Simulation summary

Mg₃Pd₄P (P4/nmm) was studied in DFT (r2SCAN), where its ρ equals 6.97 g cm⁻³, its energy relative to competing phases equals 135 meV atom⁻¹, its cohesive energy of the solid equals 3.68 eV/atom and its density of states at the Fermi level equals 0.44 per eV per atom.
VMoC₂ (R3̄m) was studied in DFT (r2SCAN), where its magnetic moment per atom equals 0.00 μB/atom.
Within DFT (r2SCAN), LaTa2Ru3 (P6/mmm) is found to have an E_form of -0.28 eV/atom.
Within evGW0 from r²SCAN, chalcopyrite ZnGeP2 (I-42d) is found to have an Eg^dir (evGW₀) of 2.19 eV. Measurements on it find a smallest direct gap of 2.34 eV (chalcopyrite, 298 K, at Gamma).